Simulation summary

V$_{Si}$ in tetragonal dizirconium silicide (space group No. 140) was studied in RPBE (remark: the same calculation in r2SCAN missed its lab check on diffusion in compounds), where its E$_f$,eff (300 °C, stoichiometric composition) equals 2.30 eV. the Zr adatom on (001)-oriented C49 ZrSi$_2$ with a mixed Si/Zr outermost layer (unreconstructed surface) was studied in r2SCAN (remark: not checked against measurements; its lowest form is Zr on Si's site plus Si adatom; uses lower magnetic states in which it wasn't relaxed; this ideal face wouldn't be stable in equilibrium), where its E$_f$^eff at 300 °C (relative to stoichiometric bulk) equals 2.03 eV. Within r2SCAN, the Al vacancy on Al/Lu-terminated C15 Al2Lu(110) (unreconstructed surface, lowest-energy termination) (remark: not checked against measurements; its lowest form is Al vacancy plus Al on Lu's site plus Lu on Al's site; uses lower magnetic states in which it wasn't relaxed; a lower electronic state may exist; this ideal face wouldn't be stable in equilibrium) is found to have an E$_f$^eff at 300 °C (relative to stoichiometric bulk) of 0.78 eV. Within RPBE, an adsorbed Ni atom on the mixed Ni–Si termination of L1_2-ordered Ni$_3$Si(110) (unreconstructed surface, lowest-energy termination) (remark: not checked against measurements; uses lower magnetic states in which it wasn't relaxed) is found to have an E$_f$^eff at 300 °C (relative to stoichiometric bulk) of 0.30 eV. Within r2SCAN, the Al adatom on Al-terminated θ-CuAl2(211) (unreconstructed surface, lowest-energy termination) (remark: not checked against measurements; this ideal face wouldn't be stable in equilibrium) is found to have an E$_f$^eff at 300 °C (relative to stoichiometric bulk) of 0.14 eV. Within r2SCAN, the Si vacancy on Ir/Si-terminated MnP-type IrSi(010) (ideal cut) (remark: not checked against measurements; the perfect crystal would probably distort at 0 K; this ideal face wouldn't be stable in equilibrium; the crystal distorts easily, so it may depend on the cell; may not be converged with the cell's size) is found to have an E$_f$^eff at 300 °C (relative to stoichiometric bulk) of 0.52 eV. the Si vacancy on Si/Zr-terminated CrB-type ZrSi(111) (ideal cut, lowest-energy termination) was studied in PBEsol (remark: not checked against measurements), where its E$_f$^eff at 300 °C (relative to stoichiometric bulk) equals 2.11 eV. V$_{Si}$ in tetragonal dihafnium silicide (space group No. 140) was studied in RPBE (remark: the same calculation in r2SCAN missed its lab check on diffusion in compounds), where its E$_f$,eff (300 °C, stoichiometric composition) equals 2.45 eV. V$_{Al}$ in cubic Zr$_3$Al (space group No. 221) was studied in r2SCAN (remark: this method missed its lab check on diffusion in compounds), where its E$_f$,eff (300 °C, stoichiometric composition) equals 2.39 eV. Within r2SCAN, the Si vacancy on Si-terminated fluorite CoSi2(311) (unreconstructed surface, lowest-energy termination) (remark: not checked against measurements; this ideal face wouldn't be stable in equilibrium) is found to have an E$_f$^eff at 300 °C (relative to stoichiometric bulk) of 0.42 eV. the Al vacancy on Al/Ti-terminated Cmmm Al2Ti(010) (ideal cut, lowest-energy termination, with the a axis shorter than b) was studied in PBEsol (remark: not checked against measurements), where its E$_f$^eff at 300 °C (relative to stoichiometric bulk) equals 1.62 eV. Within r2SCAN, a single Pt vacancy at the Pt-terminated I4/mmm-Pt$_2$Si(101) surface (unreconstructed surface, lowest-energy termination) (remark: not checked against measurements; this ideal face wouldn't be stable in equilibrium) is found to have an E$_f$^eff at 300 °C (relative to stoichiometric bulk) of -0.16 eV. Si_Ni–V_Ni defect complex in orthorhombic nickel monosilicide (space group No. 62) was studied in RPBE (remark: the same calculation in r2SCAN missed its lab check on diffusion in compounds), where its E$_f$,eff (300 °C, stoichiometric composition) equals 3.15 eV. Within r2SCAN, V$_{Ti}$ in hexagonal pentatitanium trisilicide (space group No. 193) (remark: this method missed its lab check on diffusion in compounds; uses lower magnetic states in which it wasn't relaxed) is found to have an E$_f$,eff (300 °C, stoichiometric composition) of 2.67 eV. the Al vacancy on Al/V-terminated D022 Al3V(112) (unreconstructed surface) was studied in PBEsol (remark: not checked against measurements; its lowest form is V vacancy plus V on Al's site; uses lower magnetic states in which it wasn't relaxed; this ideal face wouldn't be stable in equilibrium), where its E$_f$^eff at 300 °C (relative to stoichiometric bulk) equals 1.21 eV. Within RPBE, a single Si vacancy on VSi$_2$(11$\bar{2}$0) (C40 phase, Si/V termination) (unreconstructed surface, lowest-energy termination) (remark: not checked against measurements; its lowest form is V vacancy plus V on Si's site; uses lower magnetic states in which it wasn't relaxed; this ideal face wouldn't be stable in equilibrium) is found to have an E$_f$^eff at 300 °C (relative to stoichiometric bulk) of 1.19 eV. Hf_Si–V_Si defect complex in orthorhombic hafnium monosilicide (space group No. 62) was studied in r2SCAN (remark: this method missed its lab check on diffusion in compounds; uses lower magnetic states in which it wasn't relaxed), where its E$_f$,eff (300 °C, stoichiometric composition) equals 6.10 eV. Calcium–silicon divacancy in orthorhombic calcium monosilicide (space group No. 63) was studied in r2SCAN (remark: this method missed its lab check on diffusion in compounds; uses lower magnetic states in which it wasn't relaxed), where its E$_f$,eff (300 °C, stoichiometric composition) equals 2.14 eV. Within RPBE, the Al vacancy on Al/Ru-terminated CsCl-type RuAl(211) (ideal cut) (remark: not checked against measurements; its lowest form is Ru vacancy plus Ru on Al's site; uses lower magnetic states in which it wasn't relaxed; this ideal face wouldn't be stable in equilibrium) is found to have an E$_f$^eff at 300 °C (relative to stoichiometric bulk) of 0.34 eV. Pt_Al–V_Al defect complex in trigonal Pt$_2$Al$_3$ (space group No. 164) was studied in PBEsol (remark: the same calculation in r2SCAN missed its lab check on diffusion in compounds; its lowest form is 2 × Al vacancy plus Pt interstitial), where its E$_f$,eff (300 °C, stoichiometric composition) equals 4.15 eV. Within PBEsol, the Pd-site vacancy at the Pd-terminated surface of the Fe$_2$P-type Pd$_2$Si(11$\bar{2}$0) slab (unreconstructed surface, lowest-energy termination) (remark: not checked against measurements; this ideal face wouldn't be stable in equilibrium; the crystal distorts easily, so it may depend on the cell) is found to have an E$_f$^eff at 300 °C (relative to stoichiometric bulk) of 0.12 eV. Aluminum–hafnium divacancy in tetragonal Al$_3$Hf (space group No. 139) (Al3Ti-type structure) was studied in PBEsol (remark: the same calculation in r2SCAN missed its lab check on diffusion in compounds), where its E$_f$,eff (300 °C, stoichiometric composition) equals 3.86 eV. the Al adatom on Al/Y-terminated D019 Al3Y(0001) (unreconstructed surface) was studied in r2SCAN (remark: not checked against measurements; this ideal face wouldn't be stable in equilibrium), where its E$_f$^eff at 300 °C (relative to stoichiometric bulk) equals -0.63 eV. Within RPBE, the Rh adatom on the mixed Al/Rh-terminated RhAl(110) surface (CsCl structure) (unreconstructed surface) (remark: not checked against measurements; uses lower magnetic states in which it wasn't relaxed) is found to have an E$_f$^eff at 300 °C (relative to stoichiometric bulk) of 1.73 eV. Interstitial Al in Al3Ta (space group I4/mmm) (D022 structure) was studied in PBEsol (remark: not checked against measurements), where its E$_f$,eff (300 °C, stoichiometric composition) equals 4.09 eV. Within RPBE, the Al adatom on Al/Ni-terminated D513 Ni2Al3(01-11) (unreconstructed surface, lowest-energy termination) (remark: not checked against measurements; this ideal face wouldn't be stable in equilibrium) is found to have an E$_f$^eff at 300 °C (relative to stoichiometric bulk) of 0.27 eV. Within r2SCAN, V$_{Lu}$ in cubic Al$_3$Lu (space group No. 221) (remark: this method missed its lab check on diffusion in compounds) is found to have an E$_f$,eff (300 °C, stoichiometric composition) of 1.31 eV. Within RPBE, the Si adatom on Rh/Si-terminated B20 RhSi(100) (ideal cut, lowest-energy termination) (remark: not checked against measurements) is found to have an E$_f$^eff at 300 °C (relative to stoichiometric bulk) of 1.08 eV. Within RPBE, the La vacancy on the La-terminated C15-Al$_2$La(100) surface (unreconstructed surface, lowest-energy termination) (remark: not checked against measurements; uses lower magnetic states in which it wasn't relaxed; this ideal face wouldn't be stable in equilibrium) is found to have an E$_f$^eff at 300 °C (relative to stoichiometric bulk) of 0.08 eV. Within r2SCAN, Al$_{i}$ in hexagonal Al$_5$W (space group No. 182) (remark: not checked against measurements) is found to have an E$_f$,eff (300 °C, stoichiometric composition) of 4.70 eV. Ru_Si–V_Si defect complex in orthorhombic Ru$_2$Si (space group No. 62) was studied in r2SCAN (remark: this method missed its lab check on diffusion in compounds; its lowest form is Ru vacancy plus 2 × Ru on Si's site), where its E$_f$,eff (300 °C, stoichiometric composition) equals 3.14 eV. the Si adatom on the Si-terminated (021) surface of C49 TiSi$_2$ (lowest-energy displacement pattern found for the top atoms in the termination's own unit cell) was studied in PBEsol (remark: not checked against measurements; uses lower magnetic states in which it wasn't relaxed), where its E$_f$^eff at 300 °C (relative to stoichiometric bulk) equals 0.33 eV.